First-principles data

According to r²SCAN, the (100) facet of CuHg$_{2}$BS$_{4}$ (space group Pmn2$_{1}$) has a surface energy γ of 0.19 J/m^2.
At the r²SCAN level, the (001) facet of Y$_{2}$NiGaSn$_{5}$ (space group Amm2) (NM calculation) shows a surface energy γ of 0.86 J/m^2.
According to r2SCAN+rVV10, the (111) facet of Tl$_{2}$ErCl$_{5}$ (space group Pnma) (remark: perhaps lowered by a distortion) has a surface energy γ of 0.34 J/m^2.
According to r2SCAN+rVV10, the (110) facet of Zn$_{2}$Sn$_{2}$Sb$_{3}$As (space group C2) (remark: may be polar) has a surface energy γ of 0.73 J/m^2.
According to PBEsol, the (0001) facet of Mg$_{2}$Al$_{7}$ (space group P$\bar{3}$1m) has a surface energy γ of 0.81 J/m^2.
At the r²SCAN level, the (100) facet of DyAgSe$_{2}$ (space group I4$_{1}$md) shows a surface energy γ of 0.45 J/m^2.
According to r²SCAN, the (011) surface of Na2Mg2O3 (space group P21/c) has a surface energy γ of 1.05 J/m^2.
According to r2SCAN+rVV10, the (10$\bar{1}$7) facet of ScInTe$_{2}$ (space group R$\bar{3}$m) has a surface energy γ of 0.40 J/m^2.
At the r²SCAN level, the (130) surface of Ca2Pd2Sb (space group Fdd2) shows a surface energy γ of 0.80 J/m^2.
At the r²SCAN level, the (10$\bar{1}$2) facet of C40 tantalum disilicide (space group P6$_{4}$22) shows a surface energy γ of 2.27 J/m^2.
According to r2SCAN+rVV10, the (111) facet of perovskite SrBiO$_{3}$ (remark: perhaps lowered by a distortion) has a surface energy γ of 0.87 J/m^2.
According to r2SCAN+rVV10, the (10$\bar{1}$2) facet of NiAs-type niobium(II) sulfide has a surface energy γ of 1.11 J/m^2.